Calculated properties

Within rev-vdW-DF2//r²SCAN+rVV10, the reaction Sn* + 4 F* + 3 Sn(acac)2(g) → Sn vacancy + SnF(acac)3(g) + 3 SnF(acac)(g) at a top Sn atom (originally bonded to 5 O and 1 F) on fluorinated (110)-oriented rutile SnO2 with a surface fluorine concentration of 9.3 atoms nm⁻² (1.29 nm^2 surface supercell) (remark: r2SCAN+rVV10 missed its lab check on which materials etch; sensitive to the slab's thickness) is found to have an overall reaction energy per atom removed of 3.87 eV.
The etch reaction InF3(s) + pyridine(g) → InF3(py)(g) (py = pyridine) of InF3 (bulk) (space group R-3c) was studied in HSE06-D3(BJ)//r²SCAN+rVV10 (remark: only r2SCAN+rVV10 has a lab check's verdict), where its overall reaction energy per atom removed equals 1.72 eV.